* clean Rh(111), reaction W(CO)6 → W(CO)5* + CO* (dissociative adsorption), cell cross-section 0.99 nm² parallel to the surface: r²SCAN+rVV10 (remark: not checked against measurements; r2SCAN+rVV10's magnetism here may be an artefact) E_ads of the unreacted molecule (negative = bound) -3.34 eV, reaction energy from separated reactants to product -4.29 eV
* α-cristobalite SiO2(101) with a single-silanol surface concentration of 4.9 × 10¹⁴ cm⁻², reaction O-SiH2(NEt2)* + H2O → O-SiH(NEt2)(OH)* + H2 (co-reactant's ligand exchange; following O-H* + SiH2(NEt2)2 → O-SiH2(NEt2)* + HNEt2; the grafted Si is bonded to one O of the surface), calculated in a cell of 1.63 square nanometers: rev-vdW-DF2//r²SCAN+rVV10 (remark: not checked against measurements) binding energy of the reactant to the surface (negative if bound) -0.68 eV, ΔE_rxn (separated reactants → separated products) -0.99 eV, final-state energy with the by-product desorbed, referenced to the isolated reactants (best site found) -1.13 eV, reaction energy from isolated reactants to adsorbed products (before desorption) -0.48 eV
* otherwise bare GaN(11-20) surface, reaction N2H4(g) + Cl* → N2H3* + HCl(g) (exchange with a surface group; the molecule's H atom bonds to the surface group's Cl atom, and the rest of the molecule stays on the surface) at a surface Ga atom, adsorbate on an adjacent N: H, cell area: 1.14 nm²: r²SCAN+rVV10 (remark: not checked against measurements) binding energy of the reactant to the surface (negative if bound) -2.16 eV, ΔE_rxn (separated reactants → separated products) 0.33 eV
* hydroxylated TiO2 (anatase) (001), 4.7 terminal OH/nm^2, reaction O-TiI3* + H2O → O-TiI2(OH)* + HI (co-reactant's ligand exchange; following O-H* + TiI4 → O-TiI3* + HI; the grafted Ti is bonded to one O and one OH of the surface), cell cross-section 1.28 nm² parallel to the surface: r²SCAN+rVV10 (remark: not checked against measurements) E_ads of the unreacted molecule (negative = bound) -1.01 eV, ΔE_rxn from the separated reactants to the separated products -0.03 eV, best-site reaction energy including product desorption, from separated reactants to separated products (best of the sites found) -0.34 eV, reaction energy from separated reactants to adsorbed products, before desorption -0.04 eV, E_des (product) 0.00 eV
* bare Ag(111), reaction W(CO)6 → W(CO)5* + CO* (dissociative adsorption), 1.15 nm² cell: rev-vdW-DF2//r²SCAN+rVV10 (remark: not checked against measurements) E_ads of the unreacted molecule (negative = bound) -0.27 eV, reaction energy from separated reactants to product -0.11 eV, ΔE_rxn from the separated reactants to the product, at the most favourable site found -0.23 eV
* fluorinated m-HfO2(-111) with 18.3 F/nm², ligand transfer F* + Htfac → tfac* + HF (tfac = trifluoroacetylacetonate), which hands tfac to a top Hf atom (originally bonded to 5 F and 3 O), simulation cell with a 1.31 nm² cross-section parallel to the surface: r²SCAN+rVV10 (remark: not checked against measurements; the starting site has a lower form; the surface is metastable, as it has a lower form) adsorption energy E_ads prior to reaction, with negative values for exothermic adsorption -1.11 eV, ΔE_rxn (separated reactants → separated products) -0.28 eV, reaction energy from the separated reactants to the adsorbed products, before desorption 0.47 eV
* hydroxyl-covered β-Ga2O3(010) surface bearing 5.8 terminal and 5.8 bridging OH groups nm⁻², reaction O-H* + Ta(NMe2)5 → O-Ta(NMe2)4* + HNMe2 (first ligand exchange), cell cross-section 1.37 nm² parallel to the surface: RPBE//r²SCAN+rVV10 (remark: not checked against measurements) E_ads of the unreacted molecule (negative = bound) 1.05 eV, best-site reaction energy including product desorption, from separated reactants to separated products (best of the sites found) 0.09 eV
* (0001) surface of LaF3, ligand transfer F* + AlCl(CH3)2 → Cl* + AlF(CH3)2, which hands Cl to a top La atom (originally bonded to 9 F; already with 1 Cl in place of as many F), simulation cell with a 1.33 nm² cross-section parallel to the surface: r²SCAN+rVV10 (remark: not checked against measurements) adsorption energy E_ads prior to reaction, with negative values for exothermic adsorption -1.85 eV